First-principles data

## Ti3Ni2Al (P4/mmm)
r2SCAN+rVV10 results
density of states within about 0.4 eV of the Fermi level: 1.002 states/eV per atom